Simulation summary

Formula & Case & Functional & Remark & Result \\
\hline
CH3CCHCCH2 on the Al/Ni-terminated (110) surface of NiAl & - & rev-vdW-DF2 & - & minimum bond length from adsorbed-species carbon to surface nickel 2.07 Å; minimum bond length from adsorbed-species carbon to surface aluminum 1.97 Å; r_max(C–C), adsorbate-internal bonds 1.52 Å \\
CH2CNHC/Ni(111) adsorption system & - & rev-vdW-DF2 & - & minimum bond length from adsorbed-species carbon to surface nickel 1.82 Å; minimum bond length from adsorbed-species nitrogen to surface nickel 2.16 Å; longest carbon-nitrogen bond length in the adsorbate 1.42 Å; nitrogen–hydrogen bond length in the adsorbate 1.03 Å; d_C–C of the adsorbed species 1.42 Å; longest carbon-hydrogen bond length in the adsorbate 1.10 Å \\
CO/NiSi(010) adsorption system, bare substrate, Pnma axes with b < a and b < c & undissociated, 0.89 molecules/nm² & r2SCAN+rVV10 & the thin slab distorts; the surface is metastable, as it has a lower form & min. d(C–Ni), adsorbate C to surface Ni 1.79 Å; largest Δd(C-O) on adsorption 0.015 Å \\